TaIrAl (101̄0) surface in #189, 12.8 Å thick by r2SCAN → mean distance to the nearest neighbour 2.609 Å, distance between the film's outermost nuclei 10.98 Å, shortest distance between two atoms 2.505 Å
InGa2Sn in P4/nmm, (100) surface, 7.4 Å film by PBEsol → mean distance to the nearest neighbour 2.958 Å, distance between the film's outermost nuclei 5.036 Å, shortest distance between two atoms 2.878 Å
CuNb₂O₆ (100) surface in #2, 14.6 Å thick by HSE06 (remark: not the ground state) → mean distance to the nearest neighbour 1.849 Å, distance between the film's outermost nuclei 13.05 Å, shortest distance between two atoms 1.771 Å
Mg₂CdZnSe₄ (100) surface in #121, 8.9 Å thick by HSE06 → mean distance to the nearest neighbour 2.443 Å, distance between the film's outermost nuclei 9.363 Å, shortest distance between two atoms 2.328 Å
CaZn in R-3m, (11-20) surface, 8.7 Å film by r2SCAN → mean distance to the nearest neighbour 2.769 Å, distance between the film's outermost nuclei 6.461 Å, shortest distance between two atoms 2.455 Å
YScInN3 in P4/nmm, (100) surface, 9.9 Å film by HSE06 → mean distance to the nearest neighbour 2.209 Å, distance between the film's outermost nuclei 8.352 Å, shortest distance between two atoms 2.113 Å
MnCo4Ni4, (100) film, about 11 Å thick (on the ordered crystal's own axes), with Pt for the outermost Ni by PBEsol → mean distance to the nearest neighbour 2.398 Å, height between the outermost atoms 10.19 Å, distance from a replaced site to the nearest atom of the rest of the film 2.416 Å
wurtzite MnTe in P63mc, (11-20) surface, 4.4 Å film by PBEsol (remark: not the ground state) → mean distance to the nearest neighbour 2.663 Å, distance between the film's outermost nuclei 2.685 Å, shortest distance between two atoms 2.663 Å
CdS (112̄0) surface in #160, 6.2 Å thick by HSE06 → mean distance to the nearest neighbour 2.481 Å, distance between the film's outermost nuclei 4.405 Å, shortest distance between two atoms 2.447 Å
TiZnGa (112̄0) surface in #187, 4.2 Å thick by r2SCAN → mean distance to the nearest neighbour 2.693 Å, distance between the film's outermost nuclei 2.644 Å, shortest distance between two atoms 2.678 Å
Y₂ScAg (110) surface in #123, 7.4 Å thick by r2SCAN → mean distance to the nearest neighbour 3.081 Å, distance between the film's outermost nuclei 4.855 Å, shortest distance between two atoms 3.032 Å
ScMnSi, (100) film, about 8 Å thick (on the ordered crystal's own axes), with Cr for the outermost Mn by PBEsol → mean distance to the nearest neighbour 2.485 Å, height between the outermost atoms 5.664 Å, distance from a replaced site to the nearest atom of the rest of the film 2.391 Å
Sc2Zr2N3, (001) film, about 11 Å thick (on the ordered crystal's own axes), with Ti for the outermost Zr by PBEsol → mean distance to the nearest neighbour 2.088 Å, height between the outermost atoms 8.732 Å, distance from a replaced site to the nearest atom of the rest of the film 1.924 Å
Ca₂LaAg₂Ge₂, (112̄0) thin film, about 11 Å thick, orientation given in the ordered crystal's axes, with lithium in place of the outermost silver by PBEsol → mean distance to the nearest neighbour 2.782 Å, height between the outermost atoms 9.768 Å, distance from a replaced site to the nearest atom of the rest of the film 2.583 Å
HfAuAg (110) surface in #123, 9.9 Å thick by r2SCAN → mean distance to the nearest neighbour 2.847 Å, distance between the film's outermost nuclei 7.673 Å, shortest distance between two atoms 2.829 Å
MgHgI2, (11-20) film, about 8 Å thick (on the ordered crystal's own axes), with Br for the outermost I by rVV10 → mean distance to the nearest neighbour 2.807 Å, height between the outermost atoms 7.116 Å, distance from a replaced site to the nearest atom of the rest of the film 2.543 Å
MoMn₂B₄ (100) surface in #71, 6.0 Å thick by PBEsol → mean distance to the nearest neighbour 1.926 Å, distance between the film's outermost nuclei 4.614 Å, shortest distance between two atoms 1.713 Å
Au₂Zn₃ (101̄0) surface in #164, 11.1 Å thick by r2SCAN → mean distance to the nearest neighbour 2.554 Å, distance between the film's outermost nuclei 9.688 Å, shortest distance between two atoms 2.521 Å
TiP2O6F2 in P-3m1, sheet, 2 layers by HSE06+D3 → mean distance to the nearest neighbour 1.546 Å, height between the outermost atoms 12.27 Å, mean spacing of the layers 6.143 Å
TaRh2 in I41/amd, (001) surface, 17.9 Å film by r2SCAN → mean distance to the nearest neighbour 2.681 Å, distance between the film's outermost nuclei 15.93 Å, shortest distance between two atoms 2.646 Å
TbNiAl₂ (001) surface in #63, 3.4 Å thick by PBEsol → mean distance to the nearest neighbour 2.508 Å, distance between the film's outermost nuclei 2.526 Å, shortest distance between two atoms 2.448 Å
Mn₂Ga₂Sn, (0001) thin film, about 15 Å thick, orientation given in the ordered crystal's axes, with cadmium in place of the outermost gallium by PBEsol → mean distance to the nearest neighbour 2.531 Å, height between the outermost atoms 14.16 Å, distance from a replaced site to the nearest atom of the rest of the film 2.738 Å
AuSn, (110) thin film, ≈15 Å thick, Au → Pd substitution at the outermost Au sites by PBEsol → mean distance to the nearest neighbour 2.827 Å, height between the outermost atoms 12.31 Å, distance from a replaced site to the nearest atom of the rest of the film 2.679 Å
Nb2Pd in Fmmm, (100) surface, 9.0 Å film by r2SCAN → mean distance to the nearest neighbour 2.735 Å, distance between the film's outermost nuclei 7.225 Å, shortest distance between two atoms 2.722 Å